Computed values

We ran r2SCAN on F_i in cubic Ir [Fm-3m, cubic] (F at its preferred site, with 4 Ir in its coordination shell) and found that its energy quantum of the softest of the three localised fluorine vibrations with the host held fixed is 61 meV, its ħω_2 of F in the frozen host (ω_1 ≤ ω_2 ≤ ω_3) is 61 meV and its ħω_max of the three F modes (fixed host) is 61 meV.